First-principles data

Sr4CaPtTl2 [Fmmm] by r2SCAN meta-GGA => density 5.89 g/cm³, energy above competing phases 32 meV/atom, cohesive energy 2.94 eV/atom, states at Fermi level 0.53 per eV per atom
vanadium dioxyfluoride [Pm] by r2SCAN+U => volume 12.0 Å³ per atom
yttrium chromite [Pnma] by r2SCAN meta-GGA => formation energy -3.21 eV per atom
LiRuSn₄ [I4/mcm] by DFT (PBE) => formation energy -0.24 eV per atom
CsO₂Pt [C2/m] by r2SCAN meta-GGA => calculated band gap 0.52 eV
Ba2BeH6 [C2] by r2SCAN meta-GGA => magnetic moment 0.00 μB per atom
BaFeNaO₆Rh [R3] by r2SCAN+U => volume 12.1 Å³ per atom
La₂NiO₆V [P2₁/c] by r2SCAN+U => density 6.70 g/cm³
Bi₂O₉Pm₄ [C2/m] by r2SCAN meta-GGA => volume 15.3 Å³ per atom
C₂CsNaPt [P3m1] by r2SCAN meta-GGA => formation energy -0.05 eV per atom
Br₅CsTl₄ [C2/m] by r2SCAN+rVV10 => density 6.90 g/cm³, energy above competing phases 10 meV/atom, cohesive energy 2.93 eV/atom
Cr₂F₂O₄Ti [P4₂/mnm] by DFT (PBE) => magnetic moment 0.00 μB per atom